Calculated properties

compound & symmetry & case & method & remark & γ$_{surf}$ [J m⁻²] \\
\hline
Sr$_2$GaSbP(1 0 0) surface & P2$_1$/m, no. 11 & 20.9 Å thick & r²SCAN & doubtful: the cells may differ in a second way, such as a distortion that only some of them made, so their differences needn't come from the stated change & 0.34 \\
MgAg$_3$Ga$_3$(10-11) surface & R-3m, no. 166 & 12.6 Å thick & r2SCAN+SOC & doubtful: it includes the strain energy of another functional's geometry & 0.63 \\